Simulation summary

Task: estimate the optB88-vdW result for IrRu<sub>3</sub>Hf<sub>4</sub>(100) (I4/mmm, #139) (d<sub>slab</sub> = 11.4 Å).
Answer: work function Φ 4.64 eV

Task: estimate the PBEsol result for Zn<sub>2</sub>Mg<sub>2</sub>Sr(100) (I4/mmm, #139) (d<sub>slab</sub> = 8.8 Å).
Answer: work function Φ 3.36 eV